Calculations on Ca4SbAsO (I4mm) with HSE06 with spin–orbit coupling yield a Seebeck tensor component S$_{aa}$ at 900 K without doping of -264 μV K⁻¹ and an undoped c-axis Seebeck coefficient at 900 K of -93 μV K⁻¹. Calculations on MnC₁₂N₄H₈Se₂Cl₂ (P1̄) with r2SCAN+rVV10 and HSE06 yield a frequency of the strongest IR mode of 754 1/cm, a band strength A of the most intense IR absorption of 313 km/mol, a sum of infrared (IR) band intensities of 2123 km/mol and a highest polar LO phonon frequency of 3210 1/cm. With r²SCAN, we obtain for tetragonal Co$_2$CaAs$_2$ (I4/mmm) (remark: without LO-TO splitting) a highest-frequency Γ mode without LO–TO splitting of 278 1/cm. Calculations on orthorhombic Ge$_3$O$_4$ (Pbam) (evaluated at temperature T = 600 K) with r²SCAN yield a lattice contribution to the thermal conductivity of 5.1 W/(m K), an isotopically pure κ$_{ph}$ of 5.1 W/(m K), a lattice thermal conductivity including grain-boundary scattering (100 nm grains) of 4.1 W/(m K), a lattice thermal diffusivity of 1.7 mm²/s, a C$_V$ of 2.99 MJ/(m³ K) and an anharmonic phonon linewidth as a percentage of phonon frequency (weighted by heat capacity) of 4.3. With r²SCAN, we obtain for monoclinic K$_4$P$_2$O$_6$·4H$_2$O (Cc) a c$_V$(298 K) of 0.915 J/g·K. Calculations on tetragonal GaZn$_2$PN$_4$ (I$\bar{4}$) with r²SCAN yield a vibrational free energy F$_{vib}$ at T = 50 K of 86 meV per atom, a vibrational free energy F$_{vib}$ at T = 100 K of 85 meV per atom, a vibrational free energy F$_{vib}$ at T = 200 K of 78 meV per atom, a vibrational free energy F$_{vib}$ at T = 298 K of 65 meV per atom, a vibrational free energy F$_{vib}$ at T = 600 K of -6 meV per atom and a vibrational free energy F$_{vib}$ at T = 1000 K of -153 meV per atom. Calculations on p-type carriers in PbSb2O6-type SrSb$_2$O$_6$ with HSE06 with spin–orbit coupling (remark: The holes are so heavy that they may hop rather than move in bands, which the calculation assumes) yield a S at carrier concentration 1e+18 cm⁻³ and T = 900 K of 906 μV K⁻¹, a S at carrier concentration 1e+19 cm⁻³ and T = 900 K of 708 μV K⁻¹, a S at carrier concentration 1e+20 cm⁻³ and T = 900 K of 509 μV K⁻¹ and a S at carrier concentration 1e+21 cm⁻³ and T = 900 K of 312 μV K⁻¹. With r²SCAN, we obtain for monoclinic MgP$_4$ (P2$_1$/c) (evaluated at temperature T = 600 K) a lattice contribution to the thermal conductivity of 3.6 W/(m K), an isotopically pure κ$_{ph}$ of 3.6 W/(m K), a lattice thermal conductivity including grain-boundary scattering (100 nm grains) of 2.7 W/(m K), a lattice thermal diffusivity of 1.8 mm²/s, a C$_V$ of 2.00 MJ/(m³ K) and an anharmonic phonon linewidth as a percentage of phonon frequency (weighted by heat capacity) of 2.6. Calculations on trigonal SrSiTeO$_6$ (P312) with r²SCAN (remark: signs depend on the cell's orientation) yield a piezoelectric strain coefficient d$_{14}$ of -4.4 pC/N and a piezoelectric strain coefficient d$_{22}$ of -1.8 pC/N. Calculations on tetragonal ZnPt$_3$Ca$_2$Si$_4$ (P$\bar{4}$m2) with PBEsol with spin–orbit coupling yield a transition temperature T$_c$ calculated with μ* set to 0.10 of 1.9 K and a transition temperature T$_c$ calculated with μ* set to 0.16 of 0.65 K. With r²SCAN, we obtain for cubic Y$_3$KF$_{10}$ an average second-order on-site IFC of K atoms of 27 N/m, an average second-order on-site IFC of Y atoms of 278 N/m and an average second-order on-site IFC of F atoms of 103 N/m. With PBEsol with spin–orbit coupling, we obtain for HfZrC2 (R-3m) an energy below which phonons contribute half of the electrical resistivity at 77 K of 18 meV. With r²SCAN, we obtain for orthorhombic Ga$_2$MnBa$_4$S$_6$F$_4$ (Cmce) (evaluated at temperature T = 300 K) a κ$_{lat}$ (a axis) of 1.5 W/(m K), a lattice thermal conductivity κ$_l$ in the b direction of 2.1 W/(m K) and a lattice part of the thermal conductivity along c of 1.6 W/(m K). Calculations on orthorhombic Mg$_2$GeO$_4$ (Imma) with r²SCAN yield an rms vibrational amplitude of Mg in the a direction at 298 K of 0.069 Å, a u$_{rms}$(Mg) along b at 298 K of 0.067 Å, an rms displacement of Mg along c at 298 K of 0.068 Å, an rms vibrational amplitude of Ge in the a direction at 298 K of 0.064 Å, a u$_{rms}$(Ge) along b at 298 K of 0.054 Å and an rms displacement of Ge along c at 298 K of 0.053 Å. With r2SCAN with spin–orbit coupling, we obtain for p-type carriers in monoclinic Ag$_2$HfB$_2$O$_6$ (C2/m) a maximum power factor per unit relaxation time (PF/τ) at room temperature of 12 ×10¹⁰ W/(m K² s), a maximum power factor per unit relaxation time (PF/τ) at 600 K of 25 ×10¹⁰ W/(m K² s) and a maximum power factor per unit relaxation time (PF/τ) at 900 K of 29 ×10¹⁰ W/(m K² s). Calculations on orthorhombic GaBiCaB$_2$O$_7$ (Cmm2) with r²SCAN yield a largest thickness-shear coupling k² of 3.9 %, a largest effective transverse piezoelectric coefficient of a clamped film of 0.95 C m⁻² and a maximum piezoelectric energy-harvesting figure of merit (FOM) of 4.0 GPa.